Computed values

According to HSE06, a neutral Cu vacancy (V_Cu) in monoclinic YCuSe2 (P21/c) (32-atom host supercell) has a computed widest gap near the Fermi level of 1.865 eV and a computed gap between filled and empty levels of 0.000 eV. At the r²SCAN level, a neutral Zn vacancy (V_Zn) (8-fold site) in tetragonal Ca2Zn3Ga4Al (P-4m2) (30-atom host supercell) shows a density of states within about 0.4 eV of the Fermi level of 0.312 states/eV per atom. According to WC, a (0 1 0)-oriented surface of monoclinic Sc2S3 (C2/c) (film thickness 10.8 Å) has an electron affinity of 4.2 eV. According to r2SCAN+rVV10, a neutral Ga vacancy (8-fold site) in FeCo4Ga3 (P4/mmm) (32-atom cell) has a density of states within about 0.4 eV of the Fermi level of 0.419 states/eV per atom, a spin polarisation near the Fermi level of 19.27 % and a largest spin moment on one atom of 3.067 μB. At the r2SCAN+D3(BJ)-ATM+SOC level, orthorhombic Y2IrSi (Amm2) (remark: doubtful: it includes the strain energy of another functional's geometry) shows a formation energy of -1.0 eV per atom. According to r²SCAN, a (0 1 0)-oriented surface of orthorhombic Ti6MoCo5 (Cmmm) (film thickness 6.3 Å) has a work function of 4.3 eV. According to HSE06, a (0 0 1)-oriented surface of orthorhombic AgInBi (Immm) (film thickness 11.7 Å) has a computed band gap of 0.0 eV. According to r2SCAN+D3(BJ), Ge substituting for Se (6-fold site) in Sb2Se2Te (R3m) (1 in 14) has a lattice constant a of 4.099 Å, a lattice constant c of 29.44 Å, a mean distance from the doped site to its 6 nearest neighbours of 2.869 Å and a change in volume per atom of -1.051 %. According to r²SCAN, a (0 1 0)-oriented surface of monoclinic CdZn2Se3 (Cc) (film thickness 12.3 Å) has an electron affinity of 4.0 eV. According to SevenNet-l3i5 (machine-learned potential), hexagonal ZrTa2NbN4 (P-6m2) (remark: without LO-TO splitting) has a highest zone-center phonon of 705 cm⁻¹. At the HSE06 level, neutral antisite In on the As sublattice (In_As) (site 3 of 3) in triclinic In4Ga2As3Sb3 (P1) (supercell size: 36 atoms, reference: pure elements) (remark: doubtful: it includes the strain energy of another functional's geometry) shows a formation energy of 2.4 eV. At the PET-OMAD-S (machine-learned potential) level, a (1 1 0)-oriented surface of cubic Ti3Ir (Fm-3m) (film thickness 4.4 Å) shows a surface energy of 2.0 J/m². According to r²SCAN, As at the Se position (As_Se) (next to 1 Cd and 3 Mg) in trigonal MgCdZnSe3 (P3m1) (1-in-12 replacement) has a lattice constant a of 4.161 Å, a lattice constant c of 10.38 Å, a mean distance from the doped site to its 4 nearest neighbours of 2.580 Å and a change in volume per atom of 0.147 %. At the PBEsol+SOC level, the (0001) surface of MgAg4Al2 (R-3m) (20.8 Å film) shows a density of states within about 0.2 eV of the Fermi level of 0.278 states/eV per atom. According to r²SCAN, monoclinic B4P2AsSb (Cm) has a hole mass (harmonic mean over directions) of 0.258 m_e. According to r2SCAN+rVV10, rhombohedral Nb2Co3Zn2 (R-3m) has a density of states within about 0.2 eV of the Fermi level of 0.456 states/eV per atom, a spin polarisation near the Fermi level of -1.05 % and a largest spin moment on one atom of 1.500 μB. According to MACE-MPA-0 (machine-learned potential), tetragonal CaRhBi2 (P4/nmm) has a volume of 27 Å³ per atom. At the r²SCAN level, tetragonal Ta4MoW3N4 (I4mm) shows a computed band gap of 0.0 eV. At the HSE12s level, a (0 0 1)-oriented surface of tetragonal YHfSb (P4/nmm) (film thickness 8.1 Å) shows a work function of 2.1 eV. At the r²SCAN level, rhombohedral In4Bi3SbS8 (R-3m) shows a density of states within about 0.4 eV of the Fermi level of 0.152 states/eV per atom. According to HSEsol+SOC, TaMo5 (P-3m1) has a density of states within about 0.2 eV of the Fermi level of 0.416 states/eV per atom. According to vdW-DF3-opt1, a (100) film of BaZrN2 (ca. 10 Å thick, outermost barium exchanged for calcium) has an ionization energy of 3.4 eV. At the r2SCAN+SOC level, Cd at the In position (Cd_In) in cubic HfPdAgIn (F-43m) (1-in-8 replacement) shows a density of states within about 0.4 eV of the Fermi level of 0.405 states/eV per atom. According to PBEsol, monoclinic HAlTeO5 (C2/c) has a shear modulus (Hill average) of 39.24 GPa, a Young's modulus (Hill average) of 97.88 GPa, a Poisson's ratio (Hill average) of 0.247, a longitudinal speed of sound in a polycrystal of 5.260 km/s, a transverse speed of sound in a polycrystal of 3.047 km/s and an elastic Debye temperature of 445.1 K.